Task: estimate the HISS result for SrB2MnO6 in No. 148.
Answer: calculated widest band gap in the vicinity of the Fermi level 4.331 eV, calculated HOMO-LUMO energy gap ΔEHL 4.331 eV and maximum local spin moment 2.811 Bohr magnetons

Task: estimate the HSE12s result for the point defect V_Ga (q = 0) in Sr6RhGa2 in No. 157 (27-atom supercell).
Answer: DOS within ~0.4 eV of EF 0.629 states/eV per atom

Q: What does optB88-vdW give for Ta substituting for Ir in IrAl3 in P63/mmc (25% Ta)?
A: The DOS within ~0.4 eV of EF is 0.293 states/eV per atom.

Task: estimate the PBEsol result for the point defect V_Si (q = 0) (site 2 of 3) in Ta4MoSi3C8 in No. 156 (48-atom supercell).
Answer: DOS within ~0.4 eV of EF 0.384 states/eV per atom

Task: estimate the rev-vdW-DF2 result for a 2D form of NbOBr2 (niobium oxydibromide) in No. 2 (number of layers: 2).
Answer: EA 5.12 eV

Q: What does LDA give for the IrNi(0 0 1) surface in No. 141 (11.2-Å-thick slab)?
A: The work function φ is 5.26 eV.

Q: What does PBEsol+SOC give for the point defect Cu_Mo in D019 MoCo3 (x_Cu = 16.7%)?
A: The DOS within ~0.4 eV of EF is 1.107 states/eV per atom, the total spin magnetic moment of the cell is 9.714 Bohr magnetons, the maximum local spin moment is 0.804 Bohr magnetons and the maximum absolute site-resolved orbital moment m_orb is 0.032 Bohr magnetons.

Task: estimate the r2SCAN result for the point defect Si_As in xenotime-type scandium orthoarsenate (x_Si = 16.7%).
Answer: a-axis lattice constant 6.732 Å, cell parameter along the c axis 6.120 Å, mean dopant–neighbour distance over the 4 closest atoms 1.628 Å and relative variation of the volume per atom -0.729 %

Task: estimate the SevenNet-l3i5 (machine-learned potential) result for LaNb2O6 in C2/m (remark: without LO-TO splitting).
Answer: highest optical phonon frequency at Γ 752 cm^-1

Task: estimate the TASK result for a 2D form of MoReS4.
Answer: IP 4.86 eV

Task: estimate the OFR2 result for VNi2Al in P4/mmm.
Answer: DOS within ~0.4 eV of EF 0.896 states/eV per atom

Q: What does r2SCAN give for the (101) surface of La4PdNi in P4/mcc (9.5 Å film)?
A: The DOS within ~0.2 eV of EF is 1.155 states/eV per atom.

Task: estimate the PET-MAD-S 1.6 (machine-learned potential) result for Cu2GeSTe2 in No. 44 (remark: without LO-TO splitting).
Answer: highest optical phonon frequency at Γ 282 cm^-1

Q: What does r2SCAN give for the Pt2Cu5(0 0 1) surface in No. 15 (13.6-Å-thick slab)?
A: The nearest-neighbor distance averaged over all atoms is 2.527 Å, the vertical distance between the film's topmost and bottommost nuclei is 12.84 Å and the minimum interatomic distance is 2.487 Å.

Q: What does PET-OMat-S (machine-learned potential) give for LaPrMo4Si4C2 in No. 139?
A: The G_VRH is 93.36 GPa, the Young's modulus (Voigt–Reuss–Hill average) is 235.0 GPa, the highest Γ-point phonon frequency of the simulation cell is 668.6 cm^-1, the mixing energy relative to LaMo2Si2C and PrMo2Si2C in the P4/mmm structure is -0.242 meV per atom, the VRH Poisson's ratio is 0.259 and the longitudinal acoustic velocity (polycrystalline average) is 6.508 km/s.

Task: estimate the r2SCAN result for Ba2MnNiAs2N in No. 1 (remark: doubtful).
Answer: magnetic moment 0.29 Bohr magnetons per atom

Q: What does r2SCAN give for Ba2Nb5O9 in P4/mmm?
A: The DOS within ~0.4 eV of EF is 0.175 states/eV per atom.

Task: estimate the PET-OMAD-S (machine-learned potential) result for the point defect V_As (q = 0) (5-fold site) in La2Ir4GaAs3 in No. 115 (30-atom supercell, elemental reference states).
Answer: formation energy 2.98 eV

Q: What does SevenNet-0 (machine-learned potential) give for the Co3Ag2Al(1 0 0) surface in No. 12 (12.2-Å-thick slab)?
A: The specific surface energy is 1.59 J/m2.

Q: What does r2SCAN give for the Li2TiN2(11-20) surface in No. 164 (6.1-Å-thick slab)?
A: The calculated bandgap is 2.04 eV.

Q: What does LDA give for VMo in No. 129?
A: The DOS within ~0.2 eV of EF is 0.729 states/eV per atom and the mean carrier speed at the Fermi energy is 5.747 10⁵ m/s.

Task: estimate the BLYP result for ScAlInTe4 in No. 74 (remark: doubtful: it includes the strain energy of another functional's geometry).
Answer: mixing energy relative to ScIn2Te4 and ScAl2Te4 in the Imma structure -2.290 meV per atom

Task: estimate the rVV10 result for YCuMnTe3 in No. 63.
Answer: formation energy from the elements -0.53 eV per atom

Task: estimate the MEAM (force field) result for Pd3Cu7 in No. 12.
Answer: bulk modulus 162 GPa

Q: What does r2SCAN give for the Nb2Co(1 0 1) surface in No. 140 (3.8-Å-thick slab)?
A: The DOS within ~0.2 eV of EF is 1.185 states/eV per atom.

Q: What does r2SCAN+SOC give for the LaGa2Si2(10-11) surface in No. 164 (13.0-Å-thick slab)?
A: The DOS within ~0.2 eV of EF is 0.287 states/eV per atom.

Task: estimate the mBEEF result for the point defect V_Au (q = 0) in La2AuCu2 in No. 127 (30-atom supercell, elemental reference states) (remark: doubtful: it includes the strain energy of another functional's geometry).
Answer: formation energy 2.09 eV

Task: estimate the PBEsol result for Ta3Al2 in No. 127.
Answer: bulk modulus 185 GPa

Q: What does PBEsol give for the point defect V_Sc (q = 0) (site 1 of 2) in Sc3HfPt12 in No. 123 (32-atom supercell)?
A: The DOS within ~0.4 eV of EF is 0.643 states/eV per atom.

Q: What does BEEF-vdW give for the point defect Y_Zn (q = 0) (site 4 of 4) in YSc3Zn8 in No. 156 (36-atom supercell, elemental reference states) (remark: doubtful: it includes the strain energy of another functional's geometry)?
A: The formation energy is 1.67 eV.

Q: What does PET-OMat-S (machine-learned potential) give for Y4PdZn2Al in No. 166?
A: The elastic constant C44 is 26.72 GPa, the VRH Poisson's ratio is 0.312, the longitudinal acoustic velocity (polycrystalline average) is 4.311 km/s, the transverse wave speed cT in a polycrystalline solid is 2.255 km/s and the Debye temperature from elastic constants is 265.1 K.

Q: What does PBEsol give for the point defect N_i (q = 0) in RhPt4Al5 in No. 83 (30-atom supercell, elemental reference states)?
A: The formation energy is 1.06 eV.